DFT results

When Rb substituting for Ba in BaTiO3 (space group Amm2) (1 in 8) is calculated with r2SCAN (remark: doubtful), the net spin magnetisation per cell is 0.332 μB and the maximum local spin moment is 0.026 μB.

When the neutral Li vacancy in a sheet of Li2TeI6 (63-atom supercell) is calculated with HISS, the net spin magnetisation per cell is 1 μB and the maximum local spin moment is 0.059 μB.

When a Bi-for-Sn substitution in SnMgP2O8 (space group C2/m) (1 out of 4) is calculated with PBEsol, the net spin magnetisation per cell is 0.999 μB and the maximum local spin moment is 0.129 μB.

We ran HSE06 on the neutral Fr vacancy in InLiFr2Cl6 (space group Fm-3m) (30-atom supercell) (remark: doubtful) and found that its net spin magnetisation per cell is 1 μB.

When a neutral Al-on-As antisite defect (site 6 of 7) in ordered Ga0.375Al0.625As0.875Sb0.125 (space group Cm) (32-atom supercell) is calculated with LDA (remark: doubtful: the moment doesn't fit the electron count, so bands are partly filled on this k-mesh), the net spin magnetisation per cell is 0.764 μB and the maximum local spin moment is 0.054 μB.

When a Re-for-Nb substitution in wolframite-type scandium niobate (25% Re-doped) is calculated with LDA, the net spin magnetisation per cell is 2.002 μB and the maximum local spin moment is 1.393 μB.

When Pd3Co7 (space group P-6m2) is calculated with r2SCAN+rVV10, the net spin magnetisation per cell is 41.87 μB and the maximum local spin moment is 2.092 μB.

When a Bi-for-Te substitution (site 4 of 4) in HgCd5S2Te4 (space group P3m1) (1 out of 12) is calculated with HSE06 (remark: doubtful: a missing or small moment may come from starting with too little spin, or none), the net spin magnetisation per cell is 0.000 μB and the maximum local spin moment is 0.000 μB.

We ran r2SCAN on a N-for-O substitution (site 8 of 8) in ordered Ta1.5Nb0.5O5 (space group Cm) (10% N-doped) and found that its net spin magnetisation per cell is 1 μB.

When a Na-for-Sn substitution in LN-type zinc metastannate (12.5% Na-doped) is calculated with SCAN+rVV10, the net spin magnetisation per cell is 3 μB and the maximum local spin moment is 0.214 μB.

When a Cs-for-Ra substitution in NaCl-type radium oxide (1 out of 16) is calculated with r2SCAN (remark: doubtful), the net spin magnetisation per cell is 0.994 μB.

When a neutral Al vacancy (site 1 of 5) in GaAl7N8 (space group Amm2) (48-atom cell) is calculated with HSE06 (remark: doubtful), the net spin magnetisation per cell is 1 μB.

We ran r2SCAN+rVV10 on a Cu-for-Pd substitution in PdMg2O4 (space group Cmmm) (1 out of 4) and found that its net spin magnetisation per cell is 1 μB and its maximum local spin moment is 0.465 μB.

When an As-for-C substitution (site 3 of 3) in AgC4N3 (silver tricyanomethanide) (space group Ima2) (1 out of 32) is calculated with r2SCAN+D3(BJ), the net spin magnetisation per cell is 1 μB and the maximum local spin moment is 0.369 μB.

When a Co-for-Mg substitution in wurtzite magnesium selenide (space group P63mc) (1 out of 24) is calculated with PBEsol, the net spin magnetisation per cell is 3 μB and the maximum local spin moment is 2.252 μB.

When a W-for-Bi substitution in BiYMg2O6 (space group R3) (1 out of 4) is calculated with r2SCAN (remark: doubtful), the net spin magnetisation per cell is 0.482 μB and the maximum local spin moment is 0.030 μB.

When the neutral Hg vacancy (site 1 of 3) in ordered Hg0.375Zn0.625S (space group Pm) (32-atom supercell) is calculated with PBEsol (remark: doubtful: the moment doesn't fit the electron count, so bands are partly filled on this k-mesh), the net spin magnetisation per cell is 0.713 μB and the maximum local spin moment is 0.161 μB.

We ran PBEsol on the neutral As vacancy in Al3P2As (space group P3m1) (24-atom supercell) (remark: doubtful: the moment doesn't fit the electron count, so bands are partly filled on this k-mesh) and found that its net spin magnetisation per cell is 0.706 μB and its maximum local spin moment is 0.045 μB.

When Pb substituting for Na in CsRbNa2Se2 (space group P4mm) (1 in 8) is calculated with mTASK, the net spin magnetisation per cell is 0.999 μB and the maximum local spin moment is 0.292 μB.

When a Cr-for-Pt substitution (site 2 of 2) in Pt2SnHfSe8 (space group P2/m) (1 out of 4) is calculated with vdW-DF2 (remark: doubtful: the moment doesn't fit the electron count, so bands are partly filled on this k-mesh), the net spin magnetisation per cell is 2.836 μB and the maximum local spin moment is 2.850 μB.

When the neutral S vacancy in LaSF (lanthanum fluorosulfide) (space group P63/mmc) (24-atom supercell) is calculated with DD-r2SCANH (remark: doubtful), the net spin magnetisation per cell is 0.250 μB and the maximum local spin moment is 0.008 μB.

We ran PBEsol+U on Nb substituting for Ti in Hf2ZrTiO8 (space group P-42m) (1 in 4) and found that its net spin magnetisation per cell is 1 μB and its maximum local spin moment is 0.730 μB.

We ran PBEsol on a neutral In-on-As antisite (site 4 of 8) in In3AlAs4 (space group Cm) (48-atom cell) (remark: doubtful: it relaxed to a cell whose proportions differ from the given one's by over 8%) and found that its net spin magnetisation per cell is 0.451 μB and its maximum local spin moment is 0.057 μB.

When a Hf-for-Ta substitution in InTaO4 (indium tantalate) (space group C2/m) (1 out of 6) is calculated with WC, the net spin magnetisation per cell is 1 μB and the maximum local spin moment is 0.671 μB.

When a N-for-O substitution (next to 1 Mg, 2 Sn and 1 Zn) in ordered Mg0.5Zn1.5SnO4 (space group C2/m) (1 out of 16) is calculated with BEEF-vdW, the net spin magnetisation per cell is 0.999 μB and the maximum local spin moment is 0.529 μB.

We ran OFR2 on a neutral Pb-on-Te antisite defect in ordered PbS0.75Te0.25 (space group Amm2) (32-atom supercell) (remark: doubtful: the moment doesn't fit the electron count, so bands are partly filled on this k-mesh) and found that its net spin magnetisation per cell is 1.122 μB and its maximum local spin moment is 0.204 μB.

We ran PBEsol on a neutral As-on-Al antisite defect (site 4 of 7) in Al7P6As (space group R3m) (56-atom supercell) (remark: doubtful) and found that its net spin magnetisation per cell is 0.201 μB and its maximum local spin moment is 0.028 μB.

We ran SCAN+rVV10 on Nb substituting for Ge in rutile GeO2 (space group P42/mnm) (1 in 8) and found that its net spin magnetisation per cell is 1 μB and its maximum local spin moment is 0.748 μB.

We ran r2SCAN+rVV10 on a neutral Ni-on-Ge antisite in NiIn2GeO6 (space group R3) (40-atom cell) and found that its net spin magnetisation per cell is 8 μB and its maximum local spin moment is 1.681 μB.

We ran HSE06 on a Bi-for-Se substitution (next to 1 Mo and 2 V) in VMoSe4 (space group Pmma) (1 out of 16) and found that its net spin magnetisation per cell is 4.979 μB, its maximum local spin moment is 1.642 μB, its average DOS within approximately ±0.4 eV of the Fermi level is 0.161 states/eV per atom and its spin polarisation near the Fermi level is -53.56 %.

When Mo substituting for Mn in ScMnPt2 (space group P4/mmm) (1 in 8) is calculated with MS-B86bl (remark: doubtful), the net spin magnetisation per cell is 29.87 μB.

When a Li-for-Cu substitution in Ni2CuTeO6 (space group R3) (1 out of 4) is calculated with HSE06 (remark: doubtful), the net spin magnetisation per cell is 4 μB and the maximum local spin moment is 1.710 μB.